β-ZrF4(-111), ligand transfer F* + SiCl4 → Cl* + SiFCl3, which hands Cl to a top Zr atom (originally bonded to 6 F), 1.80 nm² cell by r2SCAN+rVV10 => interatomic Cl-Zr distance in the activated complex (bond made by the reaction) 2.55 Å, interatomic Si-F distance in the activated complex (bond made by the reaction) 1.76 Å, Si-Cl separation at the saddle point (bond broken in the reaction) 2.36 Å, F-Zr separation at the saddle point (bond broken in the reaction) 2.18 Å, ω_imag at the TS, lower bound on its absolute value 53 cm-1